DFT results

Calculations on a (110)-oriented surface of cesium potassium telluride CsKTe3 [Cmc2_1] (film thickness 13.9 Å) with PW91 yield a computed bandgap energy of 0.65 eV.

Calculations on Nb2Se3SBr4 [Cm] with SCAN yield a computed bandgap energy of 1.05 eV.

With PBEsol, we obtain for a (110)-oriented surface of ruthenium cobalt nickel germanide RuCoNiGe6 [Imm2] (film thickness 13.1 Å) a computed bandgap energy of 0.00 eV.

Calculations on the (010) surface of SnGeS2 [Cm] (5.8 Å film) with LDA yield a computed bandgap energy of 0.23 eV.

With PBEsol, we obtain for a (010) film of HfWO4 (about 10 Å thick ({110} on the underlying tetragonal axes), with S for the outermost O) a computed bandgap energy of 0.00 eV.

With r2SCAN, we obtain for the titanium tantalum vanadium nitride TiTaVN3 [C2] a computed bandgap energy of 0.00 eV.

With PBE, we obtain for ordered AlP0.5Sb0.5 [C2] a computed bandgap energy of 0.61 eV.

With RPBE, we obtain for a (100)-oriented surface of ordered Hg0.2Mg0.8Te [I-4] (film thickness 20.4 Å) a computed bandgap energy of 1.45 eV.

With WC, we obtain for Be3La2As4 [P-6m2] a computed bandgap energy of 0.00 eV.

With PBE+D3(BJ), we obtain for the (100) surface of In3P2As [I-4m2] (4.3 Å film) a computed bandgap energy of 1.62 eV.

With HSE06, we obtain for a slab cut parallel to the (001) plane of cesium chloride (CsCl) (t ≈ 14 Å, outermost Cs atoms replaced with Rb) a computed bandgap energy of 5.88 eV.

Calculations on a (001)-oriented surface of ordered Ge0.5Si0.5O2 [C2] (film thickness 6.3 Å) with PBEsol yield a computed bandgap energy of 3.01 eV.